Relaxed structures from a DFT study of Zn substituting for Al at the Σ3 (111)[1-10] symmetric tilt grain boundary in CsCl-type NiAl

They can include metastable forms and reference structures, such as a clean host or a free molecule. Learned potentials proposed many of the starting structures, and made any amorphous part.

A periodic cell (Al63Ni64Zn), relaxed in r2SCAN with the first 20 atoms held:
128
Lattice="8.0999 0 0 4.05 7.0148 0 0 0 27.1272" pbc="T T T"
Al 1.012 0.585 0
Al 5.062 0.585 0
Al 3.037 4.092 0
Al 7.087 4.092 0
Ni 5.062 2.923 1.181
Ni 9.112 2.923 1.181
Ni 7.087 6.43 1.181
Ni 11.137 6.43 1.181
Al 3.037 1.754 1.759
Al 7.087 1.754 1.759
Al 5.062 5.261 1.759
Al 9.112 5.261 1.759
Al 3.037 1.754 25.368
Al 7.087 1.754 25.368
Al 5.062 5.261 25.368
Al 9.112 5.261 25.368
Ni 5.062 2.923 25.946
Ni 9.112 2.923 25.946
Ni 7.087 6.43 25.946
Ni 11.137 6.43 25.946
Ni 1.013 0.585 2.583
Ni 5.062 0.585 2.583
Ni 3.038 4.092 2.583
Ni 7.088 4.092 2.583
Al 5.065 2.925 3.523
Al 9.115 2.926 3.525
Al 7.091 6.432 3.525
Al 11.139 6.431 3.524
Ni 3.043 1.757 4.287
Ni 7.09 1.757 4.287
Ni 5.066 5.262 4.287
Ni 9.116 5.264 4.295
Al 1.017 0.588 5.11
Al 5.067 0.587 5.118
Al 3.041 4.095 5.118
Al 7.092 4.095 5.118
Ni 5.068 2.926 5.972
Ni 9.118 2.927 5.976
Ni 7.093 6.434 5.976
Ni 11.143 6.434 5.976
Al 3.045 1.758 6.782
Al 7.091 1.758 6.781
Al 5.068 5.262 6.781
Al 9.117 5.265 6.786
Ni 1.017 0.588 7.551
Ni 5.067 0.587 7.595
Ni 3.041 4.096 7.595
Ni 7.093 4.096 7.595
Al 5.069 2.927 8.448
Al 9.119 2.916 8.454
Al 7.084 6.44 8.454
Al 11.153 6.44 8.453
Ni 3.061 1.768 9.273
Ni 7.078 1.768 9.272
Ni 5.07 5.247 9.272
Ni 9.12 5.266 9.275
Zn 1.021 0.59 10.011
Al 5.071 0.588 10.042
Al 3.044 4.099 10.042
Al 7.098 4.099 10.042
Ni 5.074 2.93 10.979
Ni 9.124 2.942 10.986
Ni 7.11 6.431 10.986
Ni 11.139 6.431 10.985
Al 3.047 1.76 11.802
Al 7.103 1.76 11.801
Al 5.075 5.272 11.801
Al 9.125 5.269 11.808
Ni 1.026 0.593 12.377
Ni 5.076 0.595 12.382
Ni 3.053 4.099 12.382
Ni 7.098 4.098 12.382
Al 5.074 2.93 13.562
Al 9.123 2.929 13.562
Al 7.097 6.438 13.562
Al 11.15 6.438 13.562
Ni 1.026 0.593 14.736
Ni 5.076 0.594 14.744
Ni 3.052 4.1 14.744
Ni 7.101 4.1 14.744
Al 3.051 1.762 15.322
Al 7.101 1.762 15.322
Al 5.076 5.269 15.322
Al 9.126 5.269 15.319
Ni 5.075 2.93 16.147
Ni 9.125 2.931 16.145
Ni 7.1 6.438 16.145
Ni 11.15 6.438 16.145
Al 1.022 0.591 17.082
Al 5.072 0.59 17.087
Al 3.047 4.098 17.087
Al 7.097 4.098 17.087
Ni 3.046 1.759 17.853
Ni 7.096 1.759 17.853
Ni 5.071 5.266 17.853
Ni 9.12 5.266 17.853
Al 5.07 2.928 18.678
Al 9.12 2.928 18.677
Al 7.095 6.435 18.677
Al 11.145 6.435 18.677
Ni 1.018 0.588 19.537
Ni 5.068 0.588 19.539
Ni 3.043 4.096 19.538
Ni 7.093 4.096 19.538
Al 3.043 1.758 20.345
Al 7.094 1.758 20.345
Al 5.069 5.265 20.345
Al 9.118 5.265 20.345
Ni 5.069 2.927 21.151
Ni 9.119 2.927 21.151
Ni 7.094 6.435 21.151
Ni 11.144 6.434 21.151
Al 1.017 0.588 22.012
Al 5.067 0.588 22.012
Al 3.042 4.095 22.012
Al 7.093 4.095 22.012
Ni 3.042 1.757 22.836
Ni 7.092 1.757 22.836
Ni 5.067 5.264 22.836
Ni 9.117 5.264 22.837
Al 5.065 2.925 23.603
Al 9.116 2.925 23.603
Al 7.09 6.433 23.603
Al 11.14 6.432 23.603
Ni 1.013 0.585 24.544
Ni 5.063 0.585 24.545
Ni 3.038 4.093 24.544
Ni 7.088 4.093 24.544

A periodic cell (Al63Ni64Zn), relaxed in r2SCAN with the first 20 atoms held:
128
Lattice="8.0999 0 0 4.05 7.0148 0 0 0 27.1272" pbc="T T T"
Al 1.012 0.585 0
Al 5.062 0.585 0
Al 3.037 4.092 0
Al 7.087 4.092 0
Ni 5.062 2.923 1.181
Ni 9.112 2.923 1.181
Ni 7.087 6.43 1.181
Ni 11.137 6.43 1.181
Al 3.037 1.754 1.759
Al 7.087 1.754 1.759
Al 5.062 5.261 1.759
Al 9.112 5.261 1.759
Al 3.037 1.754 25.368
Al 7.087 1.754 25.368
Al 5.062 5.261 25.368
Al 9.112 5.261 25.368
Ni 5.062 2.923 25.946
Ni 9.112 2.923 25.946
Ni 7.087 6.43 25.946
Ni 11.137 6.43 25.946
Ni 1.012 0.585 2.583
Ni 5.063 0.585 2.584
Ni 3.038 4.093 2.584
Ni 7.088 4.092 2.584
Al 5.065 2.924 3.524
Al 9.116 2.924 3.524
Al 7.09 6.433 3.524
Al 11.14 6.432 3.524
Ni 3.042 1.756 4.294
Ni 7.091 1.757 4.29
Ni 5.066 5.264 4.29
Ni 9.116 5.264 4.29
Al 1.017 0.588 5.117
Al 5.067 0.588 5.117
Al 3.042 4.095 5.117
Al 7.092 4.095 5.115
Ni 5.068 2.926 5.974
Ni 9.118 2.926 5.975
Ni 7.093 6.434 5.975
Ni 11.143 6.434 5.974
Al 3.043 1.757 6.788
Al 7.093 1.757 6.783
Al 5.067 5.265 6.783
Al 9.118 5.265 6.783
Ni 1.018 0.588 7.593
Ni 5.067 0.588 7.593
Ni 3.042 4.095 7.593
Ni 7.092 4.095 7.587
Al 5.07 2.928 8.449
Al 9.118 2.928 8.448
Al 7.094 6.433 8.448
Al 11.144 6.434 8.446
Ni 3.045 1.759 9.271
Ni 7.095 1.757 9.277
Ni 5.068 5.266 9.277
Ni 9.121 5.267 9.277
Al 1.025 0.592 10.043
Al 5.067 0.593 10.043
Al 3.046 4.093 10.044
Al 7.096 4.097 10.041
Ni 5.086 2.937 10.972
Ni 9.111 2.937 10.97
Ni 7.098 6.423 10.97
Ni 11.148 6.437 10.963
Zn 3.05 1.761 11.823
Al 7.099 1.762 11.807
Al 5.075 5.268 11.807
Al 9.123 5.268 11.807
Ni 1.004 0.58 12.382
Ni 5.097 0.579 12.383
Ni 3.05 4.125 12.383
Ni 7.1 4.1 12.384
Al 5.068 2.927 13.557
Al 9.128 2.927 13.557
Al 7.098 6.443 13.557
Al 11.149 6.437 13.555
Ni 1.028 0.594 14.742
Ni 5.075 0.594 14.742
Ni 3.051 4.098 14.743
Ni 7.101 4.1 14.747
Al 3.051 1.762 15.321
Al 7.101 1.763 15.317
Al 5.076 5.268 15.317
Al 9.125 5.268 15.317
Ni 5.074 2.93 16.144
Ni 9.126 2.93 16.144
Ni 7.1 6.439 16.144
Ni 11.15 6.438 16.145
Al 1.022 0.59 17.085
Al 5.072 0.59 17.085
Al 3.047 4.098 17.085
Al 7.097 4.098 17.086
Ni 3.046 1.759 17.851
Ni 7.096 1.758 17.851
Ni 5.07 5.266 17.851
Ni 9.121 5.266 17.851
Al 5.07 2.927 18.676
Al 9.12 2.927 18.676
Al 7.095 6.435 18.676
Al 11.145 6.435 18.677
Ni 1.018 0.588 19.538
Ni 5.068 0.588 19.538
Ni 3.043 4.095 19.538
Ni 7.093 4.095 19.537
Al 3.043 1.758 20.344
Al 7.093 1.758 20.344
Al 5.068 5.265 20.344
Al 9.118 5.265 20.344
Ni 5.069 2.927 21.151
Ni 9.119 2.927 21.15
Ni 7.094 6.434 21.151
Ni 11.144 6.434 21.151
Al 1.017 0.588 22.012
Al 5.067 0.588 22.012
Al 3.042 4.095 22.012
Al 7.092 4.095 22.011
Ni 3.042 1.757 22.836
Ni 7.092 1.757 22.836
Ni 5.067 5.264 22.836
Ni 9.117 5.264 22.836
Al 5.066 2.925 23.603
Al 9.115 2.925 23.603
Al 7.09 6.432 23.603
Al 11.141 6.432 23.603
Ni 1.013 0.585 24.544
Ni 5.063 0.585 24.544
Ni 3.038 4.093 24.544
Ni 7.088 4.093 24.544

A periodic cell (Al63Ni64Zn), relaxed in r2SCAN with the first 20 atoms held:
128
Lattice="8.0999 0 0 4.05 7.0148 0 0 0 27.1272" pbc="T T T"
Al 1.012 0.585 0
Al 5.062 0.585 0
Al 3.037 4.092 0
Al 7.087 4.092 0
Ni 5.062 2.923 1.181
Ni 9.112 2.923 1.181
Ni 7.087 6.43 1.181
Ni 11.137 6.43 1.181
Al 3.037 1.754 1.759
Al 7.087 1.754 1.759
Al 5.062 5.261 1.759
Al 9.112 5.261 1.759
Al 3.037 1.754 25.368
Al 7.087 1.754 25.368
Al 5.062 5.261 25.368
Al 9.112 5.261 25.368
Ni 5.062 2.923 25.946
Ni 9.112 2.923 25.946
Ni 7.087 6.43 25.946
Ni 11.137 6.43 25.946
Ni 1.013 0.585 2.582
Ni 5.063 0.585 2.584
Ni 3.038 4.092 2.584
Ni 7.088 4.092 2.584
Al 5.065 2.925 3.525
Al 9.115 2.924 3.524
Al 7.09 6.432 3.524
Al 11.141 6.432 3.524
Ni 3.041 1.756 4.293
Ni 7.092 1.756 4.293
Ni 5.066 5.264 4.293
Ni 9.116 5.264 4.289
Al 1.017 0.588 5.117
Al 5.067 0.588 5.117
Al 3.042 4.095 5.117
Al 7.092 4.095 5.117
Ni 5.068 2.926 5.979
Ni 9.118 2.925 5.976
Ni 7.092 6.434 5.975
Ni 11.144 6.434 5.975
Al 3.043 1.757 6.787
Al 7.093 1.757 6.787
Al 5.068 5.264 6.787
Al 9.118 5.264 6.781
Ni 1.017 0.588 7.593
Ni 5.067 0.587 7.59
Ni 3.042 4.095 7.59
Ni 7.092 4.095 7.59
Al 5.069 2.927 8.452
Al 9.119 2.926 8.45
Al 7.093 6.435 8.45
Al 11.145 6.435 8.45
Ni 3.044 1.758 9.286
Ni 7.096 1.758 9.286
Ni 5.07 5.267 9.286
Ni 9.12 5.266 9.27
Al 1.021 0.59 10.044
Al 5.071 0.589 10.042
Al 3.045 4.098 10.042
Al 7.096 4.098 10.042
Ni 5.073 2.929 10.962
Ni 9.123 2.922 10.978
Ni 7.092 6.441 10.978
Ni 11.156 6.441 10.978
Al 3.062 1.768 11.831
Al 7.086 1.768 11.831
Al 5.074 5.253 11.831
Al 9.125 5.268 11.793
Ni 1.025 0.592 12.382
Ni 5.075 0.566 12.381
Ni 3.027 4.113 12.381
Ni 7.123 4.113 12.38
Zn 5.072 2.929 13.563
Al 9.123 2.932 13.564
Al 7.1 6.435 13.564
Al 11.145 6.435 13.564
Ni 1.025 0.592 14.745
Ni 5.075 0.566 14.746
Ni 3.027 4.113 14.746
Ni 7.123 4.113 14.747
Al 3.062 1.768 15.296
Al 7.086 1.768 15.296
Al 5.074 5.254 15.296
Al 9.125 5.269 15.334
Ni 9.123 2.922 16.149
Ni 7.092 6.441 16.149
Ni 11.156 6.441 16.149
Ni 5.073 2.93 16.165
Al 1.021 0.59 17.083
Al 5.071 0.589 17.085
Al 3.045 4.098 17.085
Al 7.096 4.098 17.085
Ni 3.044 1.758 17.841
Ni 7.096 1.758 17.841
Ni 5.069 5.267 17.841
Ni 9.12 5.266 17.857
Al 5.069 2.927 18.675
Al 9.119 2.926 18.677
Al 7.093 6.435 18.677
Al 11.145 6.435 18.677
Ni 1.017 0.588 19.534
Ni 5.067 0.587 19.537
Ni 3.042 4.095 19.537
Ni 7.092 4.095 19.537
Al 3.043 1.757 20.34
Al 7.093 1.757 20.34
Al 5.068 5.265 20.34
Al 9.118 5.265 20.346
Ni 5.068 2.927 21.148
Ni 9.118 2.926 21.152
Ni 7.092 6.435 21.152
Ni 11.144 6.435 21.152
Al 1.017 0.588 22.01
Al 5.067 0.588 22.011
Al 3.042 4.095 22.01
Al 7.092 4.095 22.01
Ni 3.041 1.756 22.834
Ni 7.092 1.756 22.834
Ni 5.067 5.264 22.834
Ni 9.117 5.264 22.838
Al 5.065 2.925 23.602
Al 9.115 2.924 23.603
Al 7.09 6.433 23.603
Al 11.141 6.433 23.603
Ni 1.013 0.585 24.545
Ni 5.063 0.585 24.543
Ni 3.038 4.092 24.543
Ni 7.088 4.093 24.543

A slab (Al63Ni64Zn), relaxed in r2SCAN with the first 20 atoms held:
128
Lattice="8.0999 0 0 4.05 7.0148 0 0 0 38.69" pbc="T T F"
Al 3.035 1.76 18.097
Al 7.085 1.76 18.097
Al 5.06 5.267 18.097
Al 9.11 5.267 18.097
Ni 5.06 2.929 18.69
Ni 9.11 2.929 18.69
Ni 7.085 6.436 18.69
Ni 11.135 6.436 18.69
Al 1.01 0.59 19.867
Al 5.06 0.59 19.867
Al 3.035 4.098 19.867
Al 7.085 4.098 19.867
Ni 5.06 2.929 21.057
Ni 9.11 2.929 21.057
Ni 7.085 6.436 21.057
Ni 11.135 6.436 21.057
Al 3.035 1.76 21.625
Al 7.085 1.76 21.625
Al 5.06 5.267 21.625
Al 9.11 5.267 21.625
Zn 5.059 2.923 6.546
Al 9.109 2.938 6.526
Al 7.097 6.422 6.526
Al 11.121 6.422 6.526
Ni 5.059 0.549 7.396
Ni 1.009 0.582 7.363
Ni 3.006 4.105 7.395
Ni 7.112 4.105 7.395
Al 3.039 1.755 8.012
Al 7.08 1.755 8.012
Al 5.059 5.255 8.013
Al 9.109 5.259 8.056
Ni 5.059 2.921 8.975
Ni 9.109 2.914 8.969
Ni 7.079 6.432 8.969
Ni 11.14 6.432 8.969
Al 1.009 0.584 9.777
Al 5.059 0.583 9.789
Al 3.033 4.093 9.789
Al 7.086 4.093 9.789
Ni 3.035 1.755 10.574
Ni 7.084 1.755 10.574
Ni 5.06 5.261 10.575
Ni 9.11 5.262 10.598
Al 5.06 2.923 11.425
Al 9.11 2.921 11.426
Al 7.082 6.432 11.427
Al 11.137 6.432 11.427
Ni 1.01 0.588 12.271
Ni 5.06 0.587 12.269
Ni 3.034 4.096 12.268
Ni 7.085 4.096 12.269
Al 3.035 1.756 13.079
Al 7.084 1.756 13.079
Al 5.06 5.263 13.079
Al 9.11 5.263 13.086
Ni 5.059 2.924 13.887
Ni 9.109 2.923 13.888
Ni 7.083 6.432 13.889
Ni 11.135 6.432 13.889
Al 1.01 0.587 14.75
Al 5.059 0.588 14.749
Al 3.035 4.095 14.749
Al 7.084 4.095 14.749
Ni 3.034 1.756 15.567
Ni 7.085 1.756 15.567
Ni 5.06 5.264 15.567
Ni 9.11 5.264 15.57
Al 5.06 2.926 16.342
Al 9.11 2.926 16.342
Al 7.084 6.434 16.342
Al 11.135 6.434 16.342
Ni 1.01 0.59 17.283
Ni 5.06 0.59 17.281
Ni 3.035 4.098 17.281
Ni 7.085 4.098 17.281
Ni 1.01 0.59 22.46
Ni 5.06 0.59 22.461
Ni 3.035 4.097 22.461
Ni 7.085 4.097 22.461
Al 5.06 2.927 23.397
Al 9.11 2.927 23.397
Al 7.085 6.434 23.397
Al 11.135 6.434 23.397
Ni 3.035 1.757 24.156
Ni 7.085 1.757 24.156
Ni 5.06 5.264 24.156
Ni 9.11 5.264 24.156
Al 1.01 0.587 24.991
Al 5.06 0.587 24.991
Al 3.035 4.095 24.991
Al 7.085 4.095 24.991
Ni 5.06 2.926 25.845
Ni 9.11 2.926 25.845
Ni 7.085 6.433 25.845
Ni 11.135 6.433 25.845
Al 3.035 1.756 26.653
Al 7.085 1.756 26.653
Al 5.06 5.263 26.653
Al 9.11 5.263 26.653
Ni 1.01 0.586 27.467
Ni 5.06 0.586 27.467
Ni 3.035 4.093 27.467
Ni 7.085 4.093 27.467
Al 5.06 2.925 28.331
Al 9.11 2.925 28.331
Al 7.085 6.432 28.33
Al 11.135 6.432 28.33
Ni 3.035 1.755 29.136
Ni 7.085 1.755 29.136
Ni 5.06 5.262 29.136
Ni 9.11 5.262 29.136
Al 1.01 0.586 29.916
Al 5.06 0.586 29.916
Al 3.035 4.094 29.916
Al 7.085 4.094 29.916
Ni 5.06 2.924 30.857
Ni 9.11 2.924 30.857
Ni 7.085 6.431 30.857
Ni 11.135 6.431 30.857
Al 3.035 1.755 31.673
Al 7.085 1.755 31.673
Al 5.06 5.262 31.673
Al 9.11 5.262 31.673
Ni 1.01 0.586 32.183
Ni 5.06 0.585 32.183
Ni 3.035 4.093 32.183
Ni 7.085 4.093 32.183

A slab (Al63Ni64Zn), relaxed in r2SCAN with the first 20 atoms held:
128
Lattice="8.0999 0 0 4.05 7.0148 0 0 0 38.69" pbc="T T F"
Al 3.035 1.76 18.097
Al 7.085 1.76 18.097
Al 5.06 5.267 18.097
Al 9.11 5.267 18.097
Ni 5.06 2.929 18.69
Ni 9.11 2.929 18.69
Ni 7.085 6.436 18.69
Ni 11.135 6.436 18.69
Al 1.01 0.59 19.867
Al 5.06 0.59 19.867
Al 3.035 4.098 19.867
Al 7.085 4.098 19.867
Ni 5.06 2.929 21.057
Ni 9.11 2.929 21.057
Ni 7.085 6.436 21.057
Ni 11.135 6.436 21.057
Al 3.035 1.76 21.625
Al 7.085 1.76 21.625
Al 5.06 5.267 21.625
Al 9.11 5.267 21.625
Al 5.039 2.911 6.542
Al 9.113 2.911 6.542
Al 7.076 6.44 6.541
Al 11.126 6.425 6.53
Ni 0.986 0.569 7.361
Ni 5.066 0.569 7.361
Ni 3.026 4.102 7.363
Ni 7.076 4.085 7.37
Zn 3.026 1.748 8.025
Al 7.076 1.748 8.039
Al 5.051 5.256 8.038
Al 9.102 5.256 8.037
Ni 5.064 2.925 8.971
Ni 9.089 2.926 8.971
Ni 7.077 6.41 8.97
Ni 11.127 6.426 8.97
Al 1.008 0.585 9.775
Al 5.047 0.585 9.775
Al 3.027 4.083 9.776
Al 7.077 4.089 9.784
Ni 3.028 1.752 10.605
Ni 7.078 1.751 10.585
Ni 5.052 5.26 10.585
Ni 9.103 5.26 10.585
Al 5.055 2.922 11.427
Al 9.102 2.922 11.427
Al 7.079 6.426 11.427
Al 11.128 6.428 11.424
Ni 1.005 0.586 12.264
Ni 5.053 0.586 12.264
Ni 3.029 4.093 12.265
Ni 7.079 4.093 12.274
Al 3.03 1.753 13.081
Al 7.08 1.753 13.081
Al 5.054 5.261 13.082
Al 9.105 5.261 13.081
Ni 5.056 2.923 13.888
Ni 9.104 2.923 13.888
Ni 7.08 6.429 13.889
Ni 11.13 6.429 13.887
Al 1.006 0.586 14.748
Al 5.056 0.586 14.748
Al 3.031 4.093 14.748
Al 7.081 4.093 14.751
Ni 3.032 1.755 15.566
Ni 7.082 1.755 15.568
Ni 5.057 5.263 15.568
Ni 9.106 5.263 15.568
Al 5.057 2.925 16.342
Al 9.108 2.925 16.342
Al 7.083 6.434 16.342
Al 11.133 6.433 16.342
Ni 1.009 0.59 17.281
Ni 5.06 0.59 17.281
Ni 3.034 4.098 17.281
Ni 7.084 4.097 17.282
Ni 1.01 0.59 22.461
Ni 5.06 0.59 22.461
Ni 3.035 4.097 22.461
Ni 7.085 4.097 22.461
Al 5.06 2.926 23.397
Al 9.11 2.926 23.397
Al 7.085 6.434 23.397
Al 11.135 6.433 23.397
Ni 3.035 1.756 24.157
Ni 7.085 1.756 24.157
Ni 5.06 5.263 24.156
Ni 9.11 5.263 24.156
Al 1.01 0.586 24.991
Al 5.06 0.586 24.991
Al 3.035 4.094 24.991
Al 7.085 4.094 24.991
Ni 5.061 2.925 25.845
Ni 9.111 2.925 25.845
Ni 7.085 6.432 25.845
Ni 11.136 6.432 25.845
Al 3.036 1.754 26.654
Al 7.086 1.754 26.654
Al 5.061 5.262 26.654
Al 9.111 5.262 26.654
Ni 1.011 0.585 27.468
Ni 5.061 0.585 27.468
Ni 3.036 4.092 27.468
Ni 7.086 4.092 27.468
Al 5.061 2.924 28.331
Al 9.111 2.924 28.331
Al 7.086 6.431 28.331
Al 11.136 6.431 28.331
Ni 3.036 1.754 29.137
Ni 7.086 1.754 29.137
Ni 5.061 5.261 29.137
Ni 9.111 5.261 29.137
Al 1.011 0.585 29.917
Al 5.061 0.585 29.917
Al 3.036 4.092 29.917
Al 7.086 4.092 29.917
Ni 5.061 2.922 30.858
Ni 9.111 2.922 30.858
Ni 7.086 6.43 30.858
Ni 11.136 6.429 30.858
Al 3.036 1.753 31.673
Al 7.086 1.753 31.673
Al 5.061 5.261 31.673
Al 9.111 5.261 31.673
Ni 1.011 0.584 32.183
Ni 5.061 0.584 32.183
Ni 3.036 4.092 32.183
Ni 7.086 4.091 32.183

A slab (Al63Ni64Zn), relaxed in r2SCAN with the first 20 atoms held:
128
Lattice="8.0999 0 0 4.05 7.0148 0 0 0 38.69" pbc="T T F"
Al 3.035 1.76 18.097
Al 7.085 1.76 18.097
Al 5.06 5.267 18.097
Al 9.11 5.267 18.097
Ni 5.06 2.929 18.69
Ni 9.11 2.929 18.69
Ni 7.085 6.436 18.69
Ni 11.135 6.436 18.69
Al 1.01 0.59 19.867
Al 5.06 0.59 19.867
Al 3.035 4.098 19.867
Al 7.085 4.098 19.867
Ni 5.06 2.929 21.057
Ni 9.11 2.929 21.057
Ni 7.085 6.436 21.057
Ni 11.135 6.436 21.057
Al 3.035 1.76 21.625
Al 7.085 1.76 21.625
Al 5.06 5.267 21.625
Al 9.11 5.267 21.625
Al 5.053 2.914 6.53
Al 9.103 2.92 6.529
Al 7.083 6.432 6.53
Al 11.123 6.432 6.53
Ni 1.003 0.581 7.371
Ni 5.053 0.579 7.365
Ni 3.026 4.085 7.371
Ni 7.079 4.085 7.372
Al 3.032 1.747 8.049
Al 5.053 5.257 8.041
Al 9.103 5.261 8.048
Al 7.074 1.747 8.05
Ni 5.054 2.937 8.956
Ni 9.104 2.919 8.96
Ni 7.062 6.416 8.954
Ni 11.145 6.417 8.955
Al 1.004 0.582 9.784
Zn 5.053 0.582 9.799
Al 3.03 4.09 9.784
Al 7.078 4.09 9.784
Ni 3.013 1.763 10.598
Ni 7.096 1.762 10.598
Ni 9.105 5.241 10.595
Ni 5.055 5.261 10.592
Al 5.055 2.913 11.421
Al 9.105 2.922 11.426
Al 7.089 6.434 11.42
Al 11.121 6.434 11.42
Ni 1.006 0.585 12.266
Ni 5.056 0.587 12.296
Ni 3.032 4.095 12.267
Ni 7.079 4.095 12.267
Al 3.029 1.756 13.085
Al 7.083 1.756 13.086
Al 5.056 5.262 13.08
Al 9.106 5.26 13.085
Ni 5.056 2.924 13.886
Ni 9.106 2.923 13.891
Ni 7.081 6.43 13.885
Ni 11.131 6.43 13.886
Al 1.007 0.586 14.749
Al 3.032 4.094 14.749
Al 7.082 4.094 14.749
Al 5.057 0.586 14.751
Ni 3.031 1.757 15.571
Ni 7.083 1.756 15.571
Ni 5.058 5.263 15.565
Ni 9.107 5.262 15.571
Al 5.058 2.927 16.342
Al 9.108 2.926 16.343
Al 7.082 6.433 16.341
Al 11.134 6.433 16.341
Ni 1.01 0.59 17.282
Ni 5.06 0.59 17.281
Ni 3.034 4.097 17.282
Ni 7.085 4.097 17.282
Ni 1.01 0.59 22.461
Ni 5.06 0.59 22.461
Ni 3.035 4.097 22.461
Ni 7.085 4.097 22.461
Al 5.06 2.926 23.397
Al 9.11 2.926 23.397
Al 7.085 6.433 23.397
Al 11.135 6.433 23.397
Ni 3.035 1.756 24.157
Ni 7.085 1.756 24.157
Ni 5.06 5.263 24.157
Ni 9.11 5.263 24.157
Al 1.011 0.586 24.991
Al 5.061 0.586 24.991
Al 3.036 4.094 24.991
Al 7.085 4.094 24.991
Ni 5.061 2.925 25.845
Ni 9.111 2.925 25.845
Ni 7.086 6.432 25.845
Ni 11.136 6.432 25.845
Al 3.036 1.754 26.654
Al 7.086 1.754 26.654
Al 5.061 5.261 26.654
Al 9.111 5.261 26.654
Ni 1.011 0.584 27.468
Ni 5.061 0.584 27.468
Ni 3.036 4.092 27.468
Ni 7.086 4.092 27.468
Al 5.061 2.923 28.331
Al 9.111 2.923 28.331
Al 7.086 6.431 28.331
Al 11.136 6.431 28.331
Ni 3.036 1.753 29.137
Ni 7.086 1.753 29.137
Ni 5.061 5.261 29.137
Ni 9.111 5.261 29.137
Al 1.011 0.584 29.917
Al 5.061 0.584 29.917
Al 3.036 4.092 29.917
Al 7.086 4.092 29.917
Ni 5.061 2.921 30.858
Ni 9.111 2.921 30.858
Ni 7.087 6.429 30.858
Ni 11.137 6.429 30.858
Al 3.036 1.752 31.674
Al 7.086 1.752 31.674
Al 5.062 5.26 31.674
Al 9.112 5.259 31.674
Ni 1.012 0.583 32.184
Ni 5.061 0.582 32.184
Ni 3.038 4.091 32.184
Ni 7.088 4.09 32.184

A slab (Al63Ni64Zn), relaxed in r2SCAN with the first 20 atoms held:
128
Lattice="8.0999 0 0 4.05 7.0148 0 0 0 38.69" pbc="T T F"
Al 3.035 1.76 18.097
Al 7.085 1.76 18.097
Al 5.06 5.267 18.097
Al 9.11 5.267 18.097
Ni 5.06 2.929 18.69
Ni 9.11 2.929 18.69
Ni 7.085 6.436 18.69
Ni 11.135 6.436 18.69
Al 1.01 0.59 19.867
Al 5.06 0.59 19.867
Al 3.035 4.098 19.867
Al 7.085 4.098 19.867
Ni 5.06 2.929 21.057
Ni 9.11 2.929 21.057
Ni 7.085 6.436 21.057
Ni 11.135 6.436 21.057
Al 3.035 1.76 21.625
Al 7.085 1.76 21.625
Al 5.06 5.267 21.625
Al 9.11 5.267 21.625
Al 5.053 2.922 6.522
Al 9.103 2.922 6.523
Al 7.078 6.429 6.522
Al 11.128 6.429 6.522
Ni 1.003 0.58 7.366
Ni 5.053 0.58 7.366
Ni 3.028 4.087 7.366
Ni 7.078 4.087 7.366
Al 3.028 1.75 8.04
Al 7.078 1.75 8.04
Al 5.053 5.257 8.04
Al 9.103 5.257 8.04
Ni 5.054 2.919 8.955
Ni 9.104 2.919 8.955
Ni 7.079 6.426 8.955
Ni 11.129 6.426 8.955
Al 1.004 0.582 9.781
Al 5.054 0.582 9.781
Al 3.029 4.089 9.781
Al 7.079 4.089 9.781
Ni 3.03 1.752 10.591
Ni 7.08 1.752 10.591
Ni 5.055 5.26 10.591
Ni 9.105 5.26 10.59
Al 5.055 2.921 11.422
Al 9.105 2.921 11.422
Al 7.08 6.429 11.422
Al 11.13 6.429 11.422
Ni 1.005 0.586 12.27
Ni 5.055 0.586 12.27
Ni 3.031 4.094 12.27
Ni 7.081 4.094 12.27
Al 3.031 1.754 13.082
Al 7.081 1.754 13.083
Al 5.056 5.262 13.083
Al 9.106 5.262 13.082
Ni 5.056 2.923 13.886
Ni 9.106 2.923 13.886
Ni 7.081 6.43 13.886
Ni 11.131 6.43 13.886
Al 1.007 0.586 14.75
Al 5.057 0.586 14.75
Al 3.032 4.094 14.75
Al 7.082 4.094 14.75
Ni 3.032 1.756 15.568
Ni 7.082 1.756 15.568
Ni 5.057 5.263 15.568
Ni 9.107 5.263 15.568
Al 5.058 2.926 16.341
Al 9.108 2.926 16.341
Al 7.083 6.433 16.341
Al 11.133 6.433 16.341
Ni 1.01 0.59 17.282
Ni 5.06 0.59 17.282
Ni 3.035 4.097 17.281
Ni 7.084 4.097 17.281
Ni 1.01 0.589 22.462
Ni 5.06 0.59 22.462
Ni 3.035 4.097 22.462
Ni 7.085 4.097 22.462
Al 5.06 2.926 23.396
Al 9.11 2.927 23.398
Al 7.086 6.433 23.399
Al 11.134 6.433 23.399
Ni 3.037 1.757 24.153
Ni 7.083 1.757 24.154
Ni 5.06 5.261 24.153
Ni 9.11 5.263 24.16
Al 1.01 0.586 24.985
Al 5.06 0.585 24.994
Al 3.034 4.094 24.993
Al 7.086 4.094 24.993
Ni 5.06 2.925 25.839
Ni 9.11 2.924 25.849
Ni 7.085 6.433 25.849
Ni 11.136 6.433 25.849
Al 5.06 5.26 26.65
Al 3.038 1.757 26.65
Al 7.083 1.757 26.65
Al 9.11 5.263 26.656
Ni 1.01 0.585 27.427
Ni 5.061 0.584 27.474
Ni 3.035 4.094 27.474
Ni 7.086 4.094 27.474
Al 5.061 2.924 28.329
Al 9.11 2.914 28.337
Al 7.077 6.437 28.337
Al 11.144 6.437 28.337
Ni 3.057 1.767 29.128
Ni 7.064 1.767 29.128
Ni 5.061 5.236 29.127
Ni 9.111 5.262 29.134
Zn 1.011 0.585 29.875
Al 5.061 0.582 29.921
Al 3.033 4.094 29.921
Al 7.088 4.094 29.921
Ni 5.061 2.923 30.858
Ni 9.11 2.928 30.864
Ni 7.09 6.428 30.864
Ni 11.131 6.428 30.864
Al 3.032 1.752 31.667
Al 7.088 1.752 31.667
Al 5.061 5.265 31.667
Al 9.111 5.261 31.674
Ni 1.011 0.585 32.185
Ni 5.06 0.589 32.187
Ni 3.039 4.09 32.187
Ni 7.082 4.09 32.187
